| formula | space group | case | theory | result |
|---|---|---|---|---|
| arsenopyrite-type OsAsS | - | point defect Vac_As⁰, As-rich growth conditions | r²SCAN+rVV10 | formation energy 4.17 eV |
| thortveitite-type Mn₂As₂O₇ | - | - | r²SCAN+U | formation energy -1.75 eV/atom |
| NdMn₄Si₂ | P4₂/mnm | - | r²SCAN | bulk modulus 83 GPa |
| PtIrO4 | Cmmm | (110) surface | r²SCAN | work function 6.76 eV |